First-principles data

| formula | symmetry | case | method | remark | result |
|---|---|---|---|---|---|
| Bi on O's site in free-standing monolayer BiOCl | - | - | r2SCAN+rVV10 | the same atoms are lower as another defect; such values missed their lab check | transition level above valence band (+1/-1) 1.97 eV; transition level below conduction band (+1/-1) 1.23 eV; transition level relative to the vacuum level (+1/-1) -5.74 eV |
| CHC adsorbed on Mo(111) | - | A = 1.2 nm² | optB88-vdW//rev-vdW-DF2 | the surface itself rearranges; at best metastable in rev-vdW-DF2; a forced packing, past saturation | mean formation energy per adsorbate (14.1 per nm², against CH4(g) and H2(g)) 3.05 eV |
| interstitial C near the interface of SiO2 on the polar faces of 4H-SiC | - | 0.6 Å into the amorphous SiO2 from interface 2, the C face, (000-1), of 4H-SiC against SiO2, bonded to 1 C + 2 O at charge +2, bonded to 1 C + 1 H + 1 O + 1 Si at charge -2 | HISS | one site in one model; includes a wider rearrangement of the stack; the defect moves or rebonds away from this site; the same calculation in HSE06 missed its lab check | effective correlation energy U (charge -1) 0.05 eV |
| gaseous GaH2F | - | name: fluorodihydridogallium | CCSD(T)//ωB97X-D3(BJ) | - | vertical ionization energy 11.90 eV |
| gaseous Se(OMe)2 | - | name: dimethoxoselenium | ωB97M-V//ωB97X-D3(BJ) | not checked against measurements | vertical ionization energy 8.69 eV; adiabatic ionization energy 8.23 eV; adiabatic electron affinity 0.75 eV |
| CH₃CHCH₂(a) → CH₃CHCH(a) + H(a) on the Ir(111) facet | - | - | RPBE//rev-vdW-DF2 | - | activation barrier from the adsorbed reactant 0.36 eV; energy of the transition state relative to the gas-phase reactant -0.01 eV |
| amorphous In-Zn oxide (In:Zn = 1:5) | - | O atom (bonded to 4 Zn at 1.94 to 2.14 Å), defect-free, quenched sample 1 | r2SCAN with semicore states | such values missed their lab check; a learned potential made the glass | quadrupole coupling C_Q of ¹⁷O -2.06 MHz |
| bare W(110) | - | bis(acetylacetonato)dicarbonylruthenium adsorbed, 1.48 nm² cell, gas at 10 Pa | transition-state theory on r2SCAN+rVV10 | crowded by its periodic images; the adsorbed molecule has a nearly broken bond | log10 of the equilibrium fractional coverage by the intact molecule, ignoring reactions (250 °C) 0.0 |
| bare Ru(0001) | - | surface Ru atom (bonded to H and 9 Ru, and to 2 B of the adsorbate; level with the adsorbate-free surface's top heavy atom) beside reacted B2H6 (split into B2H5 (on Ru) and H (on Ru)), coverage 0.99 per nm² | r2SCAN on r2SCAN+rVV10 geometries | other products may be lower | Bader charge of Ru (ground state) -0.01 e; Bader charge of Ru (with the core hole, counting its charge) -0.33 e |
| C₂H₂ adsorbed on the fluorinated α-Al₂O₃(0001) surface with a bridging F density of 15.3 nm⁻² | - | 0.73 intact molecules per nm² | r2SCAN+rVV10 | not checked against measurements | adsorption energy (negative if bound) -0.15 eV |
| cleavage of the Si–O bond by HF in water for the Si(OH)₃-OSiF₃ cluster model of SiO₂ | - | plus 3 explicit H2O, etchant conc. 1 M, proceeding associatively | r2SCAN-D4/SMD//B3LYP-D4 | this method missed its lab check | Gibbs energy barrier at 25 °C (largest rise from the reactants or any minimum reached first) 35.6 kJ/mol; log10 of the Eyring rate per bond in s⁻¹ (25 °C, 1 mol/L of etchant) 6.6 |
| the gas-phase ion-pair formation e⁻ + SiF3(OiPr) → SiF3⁻ + OiPr⁺ (rearranged) + e⁻ | - | - | B2GP-PLYP-D3(BJ)//ωB97X-D3(BJ) | not checked against measurements | thermochemical threshold energy at 0 K 8.76 eV |
| Si₂N₂O (amorphous) | - | one He atom, site of lowest insertion energy in one supercell, nearest atom of the unperturbed glass 2.76 Å from its center, tightest contact He–N 2.78 Å, thermal motion neglected | r2SCAN+rVV10 | a learned potential made the glass | Bader charge of He -0.02 e; largest displacement of an atom of the glass 0.03 Å; strain energy of the glass 0.00 eV |
| hexagonal WC | No. 187 | vacancy-mediated migration of Ag, replacing tungsten, with a tungsten-site vacancy as its partner | r²SCAN | not checked against measurements; activation energies built on it missed their lab check | migration barrier (within the (001) plane) 4.06 eV; upper bound on the migration barrier (in all three dimensions) 4.52 eV; top of the highest hop in which the guest moves (above the lowest guest-vacancy pair) 2.66 eV |
| cubic ZrN | No. 225 | unsupported (100) film with a thickness of 1.37 nm, made, at 300 K, for charge transport in the [001] direction in a slab of 6 atomic planes | r²SCAN | not checked against measurements | ballistic conductance per width (Fermi level shifted by -0.2 eV) 15.3 G₀/nm; ballistic conductance per width (Fermi level shifted by -0.1 eV) 15.0 G₀/nm; ballistic conductance per width (Fermi level shifted by +0.1 eV) 15.2 G₀/nm; ballistic conductance per width (Fermi level shifted by +0.2 eV) 16.0 G₀/nm |
| low-density amorphous InGaZnO₄ (5.53 g/cm³) | - | Zn atom (bonded to 3 O at 1.82 to 2.06 Å), undefected host, quenched structure no. 2 | r²SCAN | such values missed their lab check; a learned potential made the glass | quadrupole coupling C_Q of ⁶⁷Zn -50.0 MHz; field-gradient asymmetry η 0.88 |
| adsorbed SiCl₂F on Si-terminated C54-TiSi₂(111) | - | - | rev-vdW-DF2 | - | net Bader charge on the adsorbate -0.51 e; work function change on adsorption (one adsorbate per 1.36 nm²) 0.67 eV; highest harmonic wavenumber of the adsorbate 787 cm-1 |
| gaseous SbCl3(PH3) | - | name: trichloro(phosphine)antimony | ωB97X-D3(BJ) | - | Hirshfeld charge on the Sb atom 0.45 e; least positive Hirshfeld charge on one Cl atom -0.20 e; most positive Hirshfeld charge on one Cl atom -0.17 e; Hirshfeld charge on the phosphine ligand 0.09 e |
| SiOCH model surface of methylated a-SiO₂ (2.8 Si-CH₃/nm², 1.4 OH/nm²) | - | reaction O-H* + Ru(tmm)(CO)3 → O-Ru(CO)3(tmm·H)* (Ru(tmm)(CO)3 = tricarbonyl(trimethylenemethane)ruthenium) at a full inhibitor layer of 1,3-dimethylimidazol-2-ylidene (bound by IMe + H* → C5H9N2*; 0.7 per nm²), supercell area of 1.45 nm² | optB88-vdW//r2SCAN+rVV10 | not checked against measurements; one patch of a glass that a learned potential made; the slab may have a lower form | reaction energy (from the separated reactants to the adsorbed products) -0.65 eV |
| the reaction ring-C6* → chain-C6* on Al-terminated RuAl(100) | - | chain-C6: a chain of bare carbon atoms, ring-C6: a ring of bare carbon atoms | harmonic transition-state theory on rev-vdW-DF2 | this method missed its lab check on barriers | log10 of the forward rate constant in s⁻¹ (200 °C) 9.4; log10 of the forward rate constant in s⁻¹ (300 °C) 10.1; log10 of the forward rate constant in s⁻¹ (400 °C) 10.6; log10 of the backward rate constant in s⁻¹ (300 °C) -5.3 |
| gas-phase reaction IrCp(CO)(SMe2) → IrCp(CO) + Me2S | - | - | a collision-limit estimate on r2SCAN-D4//PBE0-D3(BJ) | not checked against measurements; a ground state's spin is unsure | log10 of an upper bound on the high-pressure rate constant in s⁻¹ (200 °C) -2.7; log10 of an upper bound on the high-pressure rate constant in s⁻¹ (300 °C) 1.2; log10 of an upper bound on the high-pressure rate constant in s⁻¹ (400 °C) 4.0 |
| amorphous In-Ga-Zn oxide (In:Ga:Zn = 1:1:4) | - | O atom (neighbours Ga at 1.81 Å (which has 4 O), Zn at 1.94 Å (4 O), Ga at 1.98 Å (4 O); 2.94 Å from the defect) at an O vacancy (charge 0; the missing O was bonded to 1 In, 1 Ga and 2 Zn; nearest metals Ga at 1.6 Å, Zn at 1.7 Å, In at 2.4 Å, Zn at 2.6 Å and Zn at 3.3 Å) | r²SCAN | such values missed their lab check; a learned potential made the glass | quadrupole coupling C_Q of ¹⁷O 4.92 MHz; field-gradient asymmetry η 0.33 |
| amorphous indium gallium oxide with an atomic In:Ga ratio of 3:1 | - | O atom (bonded to 3 In; to 4 In without the defect; 3.11 Å from the defect) at an O vacancy holding one H (charge -1; as H on metal; the missing O was bonded to 3 In and 1 Ga; nearest metals In at 2.1 Å, Ga at 2.2 Å, In at 2.5 Å, In at 2.7 Å and In at 3.7 Å) | HSE06 on r2SCAN geometries | such values missed their lab check; a learned potential made the glass; it may ionize in a larger cell; metals trap two of the electrons, and in HSE06 such forms are almost never as stable as charge +1 | quadrupole coupling C_Q of ¹⁷O 4.58 MHz |
| aqueous conversion of [TiF(H2O)5]³⁺ (octahedral, singlet) to [TiF(H2O)7]³⁺ (dodecahedral, singlet) | - | any H2O consumed or released counted as liquid water | ωB97M-V/SMD//B3LYP-D4 with no outer waters | not checked against measurements | standard Gibbs energy change at 25 °C 23.1 kJ/mol |
| the aqueous cleavage of the Si-C bond of Si(OH)3-C≡CH (a cluster model of a low-k film, as made or after a plasma) by F⁻ | - | 3 further explicit waters, etchant at 1 mol/L, associative path | DLPNO-CCSD(T)/CBS//B3LYP-D4 plus ωB97M-V/SMD solvation | this method missed its lab check; B3LYP-D4 and ωB97M-V disagree, so the saddle may be misplaced | Gibbs energy barrier at 25 °C (largest rise from the reactants or any minimum reached first) 53.5 kJ/mol; log10 of the Eyring rate per bond in s⁻¹ (25 °C, 1 mol/L of etchant) 3.4 |
| gas-phase abstraction Ru(EtCp)2 + CH3 → Ru(cyclo[C(CH2CH2)CHCHCHCH])(EtCp) + CH4 | - | - | r2SCAN-D4//ωB97X-D3(BJ) | the same calculation in ωB97M-V missed its lab check on transition metals' reaction enthalpies | reaction enthalpy at 298 K -18.9 kJ/mol |
| slab model of the orthorhombic Pbcn HfO₂ (111) surface (free-standing, 5 cation layers) | - | indexed with a = 4.9 Å, b = 5.7 Å, c = 5.2 Å, clean slab biaxially strained by -3% | r2SCAN+rVV10 | not checked against measurements | in-plane stress along the cell's 6.93 Å edge (of the equally strained bulk crystal, positive if tensile) -10.53 GPa; in-plane stress perpendicular to the cell's 6.93 Å edge (of the equally strained bulk crystal, positive if tensile) -6.72 GPa; in-plane shear stress magnitude along the cell's 6.93 Å edge (of the equally strained bulk crystal) 2.67 GPa |
| bond scission in Mo(NH₃)(CO)* to give Mo(NH₃)* and CO* on a β-Mo₂N(001) slab terminated by Mo and N atoms | - | - | rev-vdW-DF2 | this method missed its lab check | activation barrier from the adsorbed reactant 0.48 eV |
| tetragonal (P42/nmc) ZrO2 with uncompensated vacancies on 1.56% of the O sites | - | clamped to the polar phase's (111) plane at +2% biaxial strain, in its own lowest orientation, Zr32O63 cell | r2SCAN+rVV10 | - | mean Bader charge of Zr 2.66 e; mean Bader charge of O -1.35 e |
| H–Si(110) (every top-layer Si singly H-terminated) | - | reaction Si-H* + MoO2Cl2 → Si-MoO2Cl* + HCl, supercell area of 1.25 nm² | optB88-vdW//r2SCAN+rVV10 | r2SCAN+rVV10 missed its lab check on barriers; a higher saddle may lie on the way; a spin crossing wasn't calculated; from a constrained structure, not a true saddle | activation barrier (from the adsorbed state) 0.99 eV; transition-state energy (relative to the separated reactants) 0.54 eV |
| amorphous oxide with a metal composition of In:Ga:Zn = 4:2:3 | - | Zn atom (neighbours O at 1.94, 2.06 and 2.08 Å; H at 1.63 Å; nearest metal In at 3.13 Å; 1.63 Å from the defect) at interstitial H (charge -1; as H on metal; nearest metals Zn at 1.6 Å, In at 1.9 Å, In at 2.4 Å, In at 3.1 Å and In at 3.2 Å) | HSE06 ΔSCF on r2SCAN geometries | not checked against measurements; a learned potential made the glass; usually not the lowest form at this charge; includes a lasting rearrangement of the glass; without the cell's charged background, about 0.2 eV higher per unit of positive charge | core-level Zn 2p binding-energy shift (relative to its element's mean in the defect-free film) 0.02 eV |
| ligand exchange [VO₂(H₂O)₄]⁺ + HF → [VOF(OH)(H₂O)₃]⁺ + H₂O in water | - | - | PBE0-D3(BJ)/SMD//B3LYP-D4 with no outer waters | not checked against measurements, and ωB97M-V/SMD's mean absolute error on binding constants is 8.1 log units | log10 of the equilibrium constant at 25 °C 5.0 |